Calculated properties

According to PBEsol+D3(BJ)-ATM+SOC, AlAsGa3P2Sb (Pmm2, no. 25) (remark: doubtful) has a hole mass (harmonic mean over directions) of 0.165 m_e. At the SG4 level, Al4AsN2P (I-42m, no. 121) shows a density of states within about 0.4 eV of the Fermi level of 0.190 states/eV per atom. At the PBEsol level, Ag4AuIn (P3m1, no. 156) shows a volume of 17.7 Å³ per atom. At the r2SCAN level, NbRu3TaTi (P4mm, no. 99) shows a formation energy of -0.50 eV per atom. At the r2SCAN level, FeCu2In4 (I4/mmm) (remark: not the ground state) shows a formation energy of 0.10 eV per atom. According to PBEsol, MgOSc2Y (P4/mmm, no. 123) has a bulk modulus of 83 GPa. At the PET-MAD-S 1.6 (machine-learned potential) level, AgAuPt2 (P2/m, no. 10) (-1% biaxial strain in the (001) plane) shows a lowest optical phonon at the zone centre (negative if imaginary) of 60.27 cm⁻¹. At the MACE-MPA-0 (machine-learned potential) level, As2CsMg4P (P4/mmm, no. 123) (+1% biaxial strain in the (100) plane) shows an energy relative to the unstrained cell of 0.800 meV/atom and a mean in-plane stress, positive in tension of 0.478 GPa.